Simulation summary

N₂ on Rh(211) | rev-vdW-DF2 | adsorption zero-point energy difference, adsorbed minus free state 0.05 eV | Bader net charge Q_ads -0.20 e | Δφ on adsorption at 1.07 nm² per adsorbate 0.13 eV | largest harmonic frequency of the adsorbed species 2144 cm^-1
bond scission of adsorbed CCHCHCHCCHO that gives CCCHCHCCHO* and H* on molybdenum (111) | rev-vdW-DF2 (remark: this method missed its lab check) | forward activation barrier from the adsorbed reactant 0.26 eV